Simulation summary

Compound  Symmetry  System  Theory  Remark  Result
BaCuGa3  I4mm  neutral H interstitial, 25-atom cell  r2SCAN+D3(BJ)-ATM  -  near-Fermi-level density of states (DOS, window half-width ≈ 0.4 eV) 0.388 states/eV per atom
NbTaN2  P-62m, hexagonal  (10-10) slab, t_film = 5.9 Å  HSE06  doubtful: it includes the strain energy of another functional's geometry  γ_surf 3.40 J/m²
Zn3Cd2MgTe6  Cm, monoclinic  neutral cadmium-site vacancy (site 1 of 2), 36-atom host supercell  r2SCAN0  -  computed largest E_g near the Fermi energy 1.829 eV; maximum atom-resolved spin moment 0.277 Bohr magnetons
Au12Ba  C2/m, monoclinic  neutral helium at an interstitial site, Au-rich case, periodic cell with 26 atoms  OFR2  doubtful: it includes the strain energy of another functional's geometry  defect formation enthalpy ΔH_f 1.87 eV
Zn4Au8Ba  C2/m, monoclinic  platinum dopant on a gold site (14-fold site), 1 in every 16 substituted  PET-MAD-S 1.6 (machine-learned potential)  doubtful  ΔE_sub -0.08 eV
Sc3As2S  Immm, orthorhombic  (010) slab, t_film = 10.7 Å  HSE03  doubtful  near-Fermi-level density of states (DOS, window half-width ≈ 0.2 eV) 0.223 states/eV per atom
Y5Co2Cu  Fmmm  neutral Cu vacancy, 32-atom cell  r²SCAN  -  near-Fermi-level density of states (DOS, window half-width ≈ 0.4 eV) 1.038 states/eV per atom
Al4Nb2Y  I4/mmm, tetragonal  neutral aluminum-on-niobium antisite defect, 28-atom supercell, elemental reference states  OFR2  doubtful: it includes the strain energy of another functional's geometry  defect formation enthalpy ΔH_f 0.57 eV